{"formula": "Ru5Rh (11-20) surface", "sg": "P-6m2, #187", "case": "8.1 Å thin film", "xc": "PET-MAD-S 1.6 (machine-learned potential)", "surface energy σ [J/m2]": 3.35}
{"formula": "SrCa2In2Ge (010) surface", "sg": "Cmcm, #63", "case": "5.8 Å thin film", "xc": "rev-vdW-DF2", "remark": "doubtful: it includes the strain energy of another functional's geometry", "surface energy σ [J/m2]": 0.51}
{"formula": "CuAl4", "sg": "R-3m", "case": "(10-11) surface, 9.7 Å film", "xc": "HSE06", "remark": "doubtful: it includes the strain energy of another functional's geometry", "surface energy σ [J/m2]": 0.97}
{"formula": "Pb2HgF6 (001) surface", "sg": "Immm, #71", "case": "12.2 Å thin film", "xc": "PET-MAD-S 1.6 (machine-learned potential)", "surface energy σ [J/m2]": 0.32}
{"formula": "ZrGe (010) surface", "sg": "Cmcm, #63", "case": "20.1 Å thin film", "xc": "PET-MAD-S 1.6 (machine-learned potential)", "surface energy σ [J/m2]": 1.29}
{"formula": "Zr5RuFe4 (110) surface", "sg": "P4/mmm, #123", "case": "4.5 Å thin film", "xc": "HSE06", "remark": "doubtful: it includes the strain energy of another functional's geometry", "surface energy σ [J/m2]": 1.66}
{"formula": "Al5Se8 (001) surface", "sg": "F-43m, #216", "case": "10.4 Å thin film", "xc": "PET-OMat-S (machine-learned potential)", "surface energy σ [J/m2]": 0.05}
{"formula": "NbNiSi2", "sg": "P4/nmm", "case": "(100) surface, 8.9 Å film", "xc": "PBEsol", "surface energy σ [J/m2]": 2.55}
{"formula": "Sc4ZrCu5", "sg": "P4/mmm", "case": "(110) surface, 9.0 Å film", "xc": "PBEsol", "surface energy σ [J/m2]": 1.46}
{"formula": "Ca2AgN (110) surface", "sg": "Cmcm, #63", "case": "10.4 Å thin film", "xc": "r2SCAN", "surface energy σ [J/m2]": 1.07}
{"formula": "Y4SeS2 (11-20) surface", "sg": "R-3m, #166", "case": "7.7 Å thin film", "xc": "PET-OMAD-S (machine-learned potential)", "surface energy σ [J/m2]": 1.07}
{"formula": "LiMgH3 (11-20) surface", "sg": "R-3, #148", "case": "9.9 Å thin film", "xc": "HSE06", "surface energy σ [J/m2]": 0.60}
{"formula": "LaPtInGa2", "sg": "P4/nmm", "case": "(100) surface, 8.8 Å film", "xc": "PET-MAD-S 1.6 (machine-learned potential)", "surface energy σ [J/m2]": 1.05}
{"formula": "Pd3Ni7 (110) surface", "sg": "C2/m, #12", "case": "10.4 Å thin film", "xc": "HSE06", "remark": "doubtful: it includes the strain energy of another functional's geometry", "surface energy σ [J/m2]": 1.51}
{"formula": "La3RhPt2Sn3 (10-10) surface", "sg": "P-62m, #189", "case": "19.7 Å thin film", "xc": "PBEsol", "surface energy σ [J/m2]": 1.24}
{"formula": "wolframite-type GaTaO4 (001) surface", "case": "12.4 Å thin film", "xc": "PBEsol", "surface energy σ [J/m2]": 1.49}
{"formula": "Sc3P", "sg": "Pnma", "case": "(010) surface, 4.1 Å film", "xc": "PET-OMat-S (machine-learned potential)", "surface energy σ [J/m2]": 1.31}
{"formula": "CaAl4 (100) surface", "sg": "I4/mmm, #139", "case": "6.4 Å thin film", "xc": "r2SCAN", "surface energy σ [J/m2]": 0.92}
{"formula": "Y4ScSb5 (100) surface", "sg": "I4/m, #87", "case": "19.1 Å thin film", "xc": "HSE06", "remark": "doubtful: it includes the strain energy of another functional's geometry", "surface energy σ [J/m2]": 0.79}
{"formula": "Pt5Cu7 (010) surface", "sg": "C2/m, #12", "case": "12.1 Å thin film", "xc": "HSE06", "remark": "doubtful: it includes the strain energy of another functional's geometry", "surface energy σ [J/m2]": 1.59}
{"formula": "BaGeAs", "sg": "P-6m2", "case": "(11-20) surface, 9.2 Å film", "xc": "LDA", "surface energy σ [J/m2]": 0.48}
{"formula": "Rb2TeSe2 (110) surface", "sg": "Cmc2_1, #36", "case": "19.0 Å thin film", "xc": "PBEsol", "surface energy σ [J/m2]": 0.23}
{"formula": "ordered In1.5Al0.5O3 (11-20) surface", "sg": "P-6m2, #187", "case": "6.8 Å thin film", "xc": "r2SCAN+rVV10", "surface energy σ [J/m2]": 1.33}
{"formula": "TiRhCu2 (100) surface", "sg": "I4/mmm, #139", "case": "5.3 Å thin film", "xc": "r2SCAN", "surface energy σ [J/m2]": 2.37}
{"formula": "HfTa5Mo4 (101) surface", "sg": "P4/mmm, #123", "case": "9.5 Å thin film", "xc": "r2SCAN+SOC", "remark": "doubtful: it includes the strain energy of another functional's geometry", "surface energy σ [J/m2]": 3.03}
{"formula": "MgBe2S3 (010) surface", "sg": "Cc, #9", "case": "5.5 Å thin film", "xc": "r2SCAN", "surface energy σ [J/m2]": 0.68}
{"formula": "HfZr2NbN4 (11-20) surface", "sg": "R-3m, #166", "case": "4.8 Å thin film", "xc": "r2SCAN", "surface energy σ [J/m2]": 2.78}
{"formula": "Mo2Si3C5 (010) surface", "sg": "Imm2, #44", "case": "15.3 Å thin film", "xc": "LDA", "remark": "doubtful: it includes the strain energy of another functional's geometry", "surface energy σ [J/m2]": 1.77}
{"formula": "TiWB2", "sg": "Pmc21", "case": "(010) surface, 9.0 Å film", "xc": "rev-vdW-DF2", "remark": "doubtful: it includes the strain energy of another functional's geometry", "surface energy σ [J/m2]": 4.33}
{"formula": "CaAu2Al (11-20) surface", "sg": "R-3m, #166", "case": "6.7 Å thin film", "xc": "HSEsol", "remark": "doubtful: it includes the strain energy of another functional's geometry", "surface energy σ [J/m2]": 1.02}
{"formula": "TiIn (110) surface", "sg": "Pmma, #51", "case": "10.2 Å thin film", "xc": "HSE06", "remark": "doubtful: it includes the strain energy of another functional's geometry", "surface energy σ [J/m2]": 1.38}
{"formula": "BiGaO3", "sg": "Pmc21", "case": "(010) surface, 17.6 Å film", "xc": "PBEsol", "surface energy σ [J/m2]": 1.05}